Calculations on hexagonal Pb₃NiPr₅ [P6₃/mcm, No. 193] with DFT (r2SCAN) yield a total spin moment without the 4f contribution (with SOC) of 0.29 μB per formula unit.
With DFT (r2SCAN), we obtain for NdCdTl [P63/mmc] a total spin moment without the 4f contribution (with SOC) of 0.13 μB per formula unit.
Calculations on Tm4Os7Ge6 [Im-3m] with DFT (r2SCAN) yield a total spin moment without the 4f contribution (with SOC) of 0.09 μB per formula unit.
Calculations on rhombohedral BiPm₆O₁₂ [R3̄, No. 148] with DFT (r2SCAN) yield a total spin moment without the 4f contribution (with SOC) of 0.99 μB per formula unit.
With r²SCAN+rVV10, we obtain for triclinic IrNd₆Br₁₀ [P1̄, No. 2] a total spin moment without the 4f contribution (with SOC) of 0.90 μB per formula unit.